{"compound": "TiSSe", "system": "free-standing 2D crystal", "method": "DFT (PBEsol)", "density of states within about 0.2 eV of the Fermi level [states/eV per atom]": 0.269, "mean in-plane Young's modulus of the sheet [N/m]": 64.69}
{"compound": "Ni4OF6", "space_group": "P63mc, hexagonal", "method": "PBE+U", "formation energy [eV/atom]": -1.88}
{"compound": "W2MoSi6", "space_group": "C222, orthorhombic", "method": "DFT (PBEsol)", "lattice constant a [Å]": 4.576, "lattice constant b [Å]": 7.934, "lattice constant c [Å]": 6.593, "density [g/cm³]": 8.771, "mean distance to the nearest neighbour [Å]": 2.556, "shortest distance from Mo to its first shell of neighbours [Å]": 2.564}
{"compound": "Hf2Zr3Ga", "space_group": "P-6m2, hexagonal", "method": "DFT-LDA", "density of states within about 0.2 eV of the Fermi level [states/eV per atom]": 0.890}
{"compound": "Sr5V2CrO10", "space_group": "Cm, monoclinic", "method": "PBE+U", "largest spin moment on one atom [μB]": 2.900}
{"compound": "NaO3F", "space_group": "P213, cubic", "method": "revPBE", "remark": "doubtful: it includes the strain energy of another functional's geometry", "formation energy [eV/atom]": -0.26}
{"compound": "YCu", "space_group": "Pm-3m", "method": "DFT (PBEsol)", "Drude plasma energy (mean over directions) [eV]": 5.248, "resistivity times mean free path, ρλ (mean over directions) [10⁻¹⁶ Ω m²]": 11.09}
{"compound": "RuNiCl6", "system": "sheet", "method": "RPBE", "ionization energy [eV]": 6.18}
{"compound": "ordered CoGe0.4Si0.6", "space_group": "P4/mmm, tetragonal", "system": "+0.5% (001) biaxial strain", "method": "DFT (PBE)", "net magnetic moment [μB/atom]": 0.30}
{"compound": "SrZn2Sb2", "space_group": "P-3m1, trigonal", "system": "uniaxially strained by +3% along [11-20]", "method": "RPBE", "energy relative to the unstrained cell [meV/atom]": 4.946, "uniaxial stress, positive in tension [GPa]": 1.750}
{"compound": "ordered AlSe0.5S0.5", "space_group": "R3m, rhombohedral", "method": "DFT-LDA", "mean electron effective mass [m_e]": 0.43}
{"compound": "B12GeC2", "space_group": "Cm, monoclinic", "system": "under uniaxial strain of +2.4% in the [001] direction, other dimensions fixed", "method": "HSE06@PBE", "calculated band gap [eV]": 2.99}